Computed values

Cl8RuZr (P-1); r2SCAN+rVV10; calculated least direct gap 0.76 eV
NiTe6Zr3 (P-1); r2SCAN; net moment 0.00 μB per atom